Computed values

PET-MAD (a learned potential) predicts that the Si-doped W Σ3(112) grain boundary (interstitial site 1) has a segregation energy per defect of -0.657 eV and an excess volume of 1.10 Å. PET-MAD (a learned potential) gives a Σ13(320) boundary in molybdenum with two carbon atoms occupying interstices 2 and 3 and a third replacing the host atom at the tight site a segregation energy per defect of -1.60 eV, a grain boundary excess energy of -0.459 J m-2 and an excess volume of 0.509 Å. PET-MAD (a learned potential) gives the Mo Σ5(310) GB with interstitial O (site 3) and substitutional C (large-volume site) a segregation energy per defect of -1.82 eV, a grain boundary excess energy of -2.06 J m-2 and an excess volume of 0.973 Å. PET-MAD (a learned potential) gives a Ru (10-11) GB with C and S co-segregated to interstice 2 and the compressed substitutional site respectively a segregation energy per defect of 0.0813 eV, a grain boundary excess energy of 0.596 J m-2 and an excess volume of 1.19 Å. PET-MAD (a learned potential) predicts that the Cl-doped Ir Σ13(510) grain boundary (configuration 2, dopants at both interstitial site 1 and the spacious substitutional site) has a segregation energy per defect of -3.38 eV and an excess volume of 1.31 Å. PET-MAD (a learned potential) predicts that a (10-13) GB in Ru with C and O interstitials at sites 1 and 2 respectively has a segregation energy per defect of -0.7 eV, a grain boundary excess energy of -0.384 J m-2 and an excess volume of 0.659 Å. PET-MAD (a learned potential) gives a Σ = 13 (134) molybdenum grain boundary with O inserted into interstice 1 a segregation energy per defect of -2.44 eV, a grain boundary excess energy of 0.199 J m-2 and an excess volume of 0.356 Å. r2SCAN gives a Σ11(113) grain boundary in Cu with O in hole 1 and O in hole 2 a segregation energy per defect of -0.818 eV, a grain boundary excess energy of -2.12 J m-2, an excess volume of 1.75 Å and an area-specific resistance (ASR) of 1.437 fΩ m². PET-MAD (a learned potential) gives the Ru (11-23) grain boundary with S at interstitial site 2 a segregation energy per defect of -1.81 eV, a grain boundary excess energy of 0.573 J m-2 and an excess volume of 0.579 Å. PET-MAD (a learned potential) predicts that a Σ = 13 (320) molybdenum grain boundary with O in place of the tightly packed Mo atom and S in place of the loosely packed one has a segregation energy per defect of -2.33 eV, a grain boundary excess energy of -0.394 J m-2 and an excess volume of 0.772 Å. PET-MAD (a learned potential) predicts that a Σ17(223) copper grain boundary with the atom at the large-volume site removed and the atom at the small-volume site replaced by sulfur has a segregation energy per defect of -0.508 eV and an excess volume of 0.877 Å. PET-MAD (a learned potential) gives the 2× supercell of a Σ27(115) Cu GB with C_i in cavity 2 and C_Cu at the large-volume site a segregation energy per defect of -0.696 eV, a grain boundary excess energy of 0.105 J m-2 and an excess volume of 0.811 Å.